Computed values

Within r2SCAN+U, Ca3Mg2Fe(CO3)6 (No. 2) (remark: without LO-TO splitting) is found to have a highest optical phonon frequency at Γ of 1557 1/cm.
Within r2SCAN + spin-orbit coupling, conduction electrons in Na2LiAlP2 (No. 64) is found to have a 900 K Seebeck coefficient when doped to 1e+18 carriers per cubic centimeter of -687 μV/K, a 900 K Seebeck coefficient when doped to 1e+19 carriers per cubic centimeter of -489 μV/K, a 900 K Seebeck coefficient when doped to 1e+20 carriers per cubic centimeter of -293 μV/K and a 900 K Seebeck coefficient when doped to 1e+21 carriers per cubic centimeter of -119 μV/K.
Mobile holes (h⁺) in BaGeB2Se6 (No. 1) was studied in r2SCAN + spin-orbit coupling, where its 600 K Seebeck coefficient when doped to 1e+18 carriers per cubic centimeter equals 709 μV/K, its 600 K Seebeck coefficient when doped to 1e+19 carriers per cubic centimeter equals 511 μV/K, its 600 K Seebeck coefficient when doped to 1e+20 carriers per cubic centimeter equals 316 μV/K and its 600 K Seebeck coefficient when doped to 1e+21 carriers per cubic centimeter equals 137 μV/K.
CuAuAl2Te4 (I-4) was studied in r2SCAN+rVV10 and r2SCAN, where its frequency of the most intense Raman mode equals 136 1/cm, its percent area of the most intense Raman band equals 48, its differential Raman cross section per unit volume of the strongest line equals 3600 ×10⁻⁹ per cm per sr, its combined scattering efficiency of all Raman-active modes equals 7500 ×10⁻⁹ per cm per sr and its mean ε_∞ equals 9.37.
Within PBEsol, Co23B6 (Fm-3m) is found to have a ρ(300 K) of 25.0 μΩ cm.
Within r2SCAN+U, CrWO4 (No. 65) is found to have a magnetic moment of 0.67 μ_B/atom.
Within HSE06 + spin-orbit coupling, conduction electrons in Al2BiSb (No. 122) is found to have a 600 K Seebeck coefficient when doped to 1e+18 carriers per cubic centimeter of -429 μV/K, a 600 K Seebeck coefficient when doped to 1e+19 carriers per cubic centimeter of -288 μV/K, a 600 K Seebeck coefficient when doped to 1e+20 carriers per cubic centimeter of -183 μV/K and a 600 K Seebeck coefficient when doped to 1e+21 carriers per cubic centimeter of -78 μV/K.
corderoite (Hg3S2Cl2) was studied in r2SCAN+rVV10 and r2SCAN, where its conduction-band Fröhlich electron–phonon coupling constant equals 2.00, its polaronic binding energy of a conduction electron equals 40 meV, its conduction-band polaron mass equals 0.52 m_0 and its ⟨ħω_LO⟩ equals 19 meV.